DFT results

Task: estimate the EAM (force field) result for TiW in P4_2/mmc.
Answer: energy relative to the Fd-3m order -25.42 meV/atom

Task: estimate the LDA result for NbW in P4/mmm (remark: doubtful: it includes the strain energy of another functional's geometry).
Answer: energy relative to the Fd-3m order 18.26 meV/atom